Computed values

We ran r2SCAN on a neutral V(Mo) center in β-magnesium molybdate (Mo-rich conditions) and found that its formation energy is 11.77 eV.
When a neutral V(O) center in kusachiite (bismuth cuprate) (O-rich conditions) is calculated with r²SCAN+rVV10, the formation energy is 3.40 eV.
When a neutral V(N) center in magnesium boronitride (Mg3BN3) (P4/mmm) (N-rich conditions) is calculated with r2SCAN, the formation energy is 2.87 eV.
We ran r2SCAN on a neutral V(N) center in ordered Sc0.25Ga0.75N (Cm) (N-rich conditions) and found that its formation energy is 3.30 eV.
When a neutral V(Pt) center in TiMnPt2 (P4/mmm) (Pt-rich conditions) is calculated with r2SCAN, the formation energy is 2.78 eV.
When a neutral V(O) center in CrZrSbO6 (P42nm) (O-rich conditions) is calculated with r²SCAN+U, the formation energy is 4.34 eV.
When a neutral V(Si) center in magnesium fluosilicate (MgSiF6) (R-3) (Si-rich conditions) is calculated with r²SCAN+rVV10, the formation energy is 20.80 eV.
When a neutral Cu vacancy in KCu2NbSe4 (Ama2) (Cu-rich) is calculated with r2SCAN, the formation energy is 1.17 eV.